HSE06 hybrid DFT predicts that lithium chromium pyrophosphate (LiCrP2O7) (space group C2) has a calculated minimum direct band gap of 5.07 eV. HSE06 hybrid DFT gives K3Ti2Cl9 (space group Cmc21) a max abs(m) in Ti atomic spheres of 0.80 μ_B. r2SCAN meta-GGA predicts that Sr2Mg12Zn7 (space group P-6) has a volume of 22 Å^3/atom. r2SCAN meta-GGA gives ScZr2Sb2 (space group P4/mbm) a mean atoms-in-molecules (AIM) basin volume for Sc of 14.4 Å³, a mean atoms-in-molecules (AIM) basin volume for Zr of 18.6 Å³ and a mean atoms-in-molecules (AIM) basin volume for Sb of 31.8 Å³. r2SCAN meta-GGA predicts that La2Al2Sn (space group Cmcm) has a Sn-site V_zz of -6.65 ×10²¹ V/m² and a (V_xx − V_yy)/V_zz at the Sn site of 0.22. r2SCAN meta-GGA gives La3Ni3Si7 (space group Amm2) a L* (CIELAB colour) of 78, an a* value of 1, a CIE b* of 3 and a chroma C* of 3. r2SCAN meta-GGA predicts that Gd2Ag (space group I4/mmm) has a wavelength of the reflectance dip of 670 nm and a reflectance at the dip minimum of 50 %. r2SCAN meta-GGA predicts that YNi4Ga (space group P-6m2) has a ρλ product along the least favorable axis of 21.8 ×10⁻¹⁶ Ω m². r2SCAN meta-GGA predicts that HfTi2InC (space group P4/mmm) has a DOS at E_F of 0.52 per eV per atom. HSE06 hybrid DFT gives Tl3MoF6 (space group R-3m) a calculated band-gap energy of 1.8 eV. r2SCAN meta-GGA gives BaLaPd10 (space group Pmmm) a Ba-site V_zz of 6.95 ×10²¹ V/m², a (V_xx − V_yy)/V_zz at the Ba site of 0.18, an absolute value of eQV_zz/h at the barium nucleus of 39.7 MHz, a position of the highest-frequency peak in the barium NQR spectrum of 19.9 MHz, a La-site V_zz of 10.2 ×10²¹ V/m² and a (V_xx − V_yy)/V_zz at the La site of 0.02. r2SCAN+rVV10 shifted to the HSE06 gap gives Rb2HgSnBr6 (space group R-3) a static refractive index n(0) of 2.34, an electronic contribution to the dielectric constant of 5.48, a RI at 589 nm of 1.56, a long-wavelength refractive-index anisotropy of 0.065, a Δn at 589 nm of 0.107 and a direct absorption edge (α = 1 μm⁻¹) of 1.84 eV.